## Si0.5Ge0.5(100)-(2×1), with one Cl on each dimer atom, one impact of a neutral 15 eV Ar atom, incident along the normal, aimed at a point 0.1 Å from the highest atom, which is Cl, on a line that passes 0.10 Å from Cl 2.0 Å above the top and 0.75 Å from Ge at the top, slab at 0 K, depths below the host's highest atom, negative above it
r²SCAN molecular dynamics results
remark: one trajectory, not a mean
distance between the projectile and the closest atom at time 1.3 fs: 3.69 Å
distance between the projectile and the closest atom at time 8.9 fs: 3.04 Å
distance between the projectile and the closest atom at time 16.6 fs: 2.40 Å
distance between the projectile and the closest atom at time 25.1 fs: 1.85 Å
distance between the projectile and the closest atom at time 29.5 fs: 1.75 Å
distance between the projectile and the closest atom at time 54.4 fs: 2.58 Å

## amorphous SiO2 with 4.1 nm⁻² Si-CH3, one impact of a neutral 25 eV Kr atom, normal incidence, trajectory passing 0.98 Å from a H atom 1.2 Å above the top and 1.54 Å from a H atom 1.4 Å above the top, slab at 0 K, depth measured down from the host's highest atom, negative above it
r²SCAN molecular dynamics results
remark: one trajectory, not a mean; a learned potential made the glass
distance between the projectile and the closest atom at time 50.8 fs: 2.07 Å
distance between the projectile and the closest atom at time 64.5 fs: 2.03 Å
distance between the projectile and the closest atom at time 174.6 fs: 3.03 Å
distance between the projectile and the closest atom at time 349.4 fs: 3.09 Å
distance between the projectile and the closest atom at time 489.4 fs: 2.59 Å
distance between the projectile and the closest atom at time 668.7 fs: 3.34 Å

## bare amorphous Al2O3, one impact of a neutral 25 eV Ar atom, incident along the normal, aimed at a point 0.1 Å from the middle of the widest gap between the top atoms, on a line that passes 0.60 Å from O 1.6 Å below the top and 1.78 Å from Al 1.7 Å below the top, slab at 0 K, depths below the host's highest atom, negative above it
r²SCAN molecular dynamics results
remark: one trajectory, not a mean; a learned potential made the glass
distance between the projectile and the closest atom at time 45.1 fs: 2.23 Å
distance between the projectile and the closest atom at time 86.9 fs: 2.47 Å
distance between the projectile and the closest atom at time 137.7 fs: 2.47 Å
distance between the projectile and the closest atom at time 173.8 fs: 2.67 Å
distance between the projectile and the closest atom at time 189.9 fs: 3.22 Å
distance between the projectile and the closest atom at time 221.6 fs: 4.14 Å

## uncovered Ru(0001) substrate, one impact of a neutral 50 eV Ar atom, launched straight down at a 0 K slab, toward a spot 0.1 Å from the middle of the widest space between top atoms, on a line 1.46 Å from one top Ru and 1.58 Å from a second, depths counted down from the highest host atom, negative values lying above it
r²SCAN molecular dynamics results
remark: one trajectory, not a mean
distance between the projectile and the closest atom at time 0.8 fs: 4.14 Å
distance between the projectile and the closest atom at time 5 fs: 3.54 Å
distance between the projectile and the closest atom at time 9.2 fs: 2.96 Å
distance between the projectile and the closest atom at time 13.4 fs: 2.42 Å
distance between the projectile and the closest atom at time 17.8 fs: 1.95 Å
distance between the projectile and the closest atom at time 22.6 fs: 1.64 Å

## rearranged form of amorphous Si3N4 with F and NH, one impact of a neutral 15 eV Ar atom, incident along the normal, aimed at a point 0.1 Å from the highest Si atom, on a line that passes 0.69 Å from F 0.6 Å above the top and 0.10 Å from Si 0.8 Å below the top, slab at 0 K, depths below the host's highest atom, negative above it
r²SCAN molecular dynamics results
remark: one trajectory, not a mean; a learned potential made the glass
distance between the projectile and the closest atom at time 58.3 fs: 2.22 Å
distance between the projectile and the closest atom at time 88.3 fs: 2.63 Å
distance between the projectile and the closest atom at time 110.8 fs: 2.82 Å
distance between the projectile and the closest atom at time 131.8 fs: 2.72 Å
distance between the projectile and the closest atom at time 173.8 fs: 3.11 Å
distance between the projectile and the closest atom at time 194.8 fs: 3.41 Å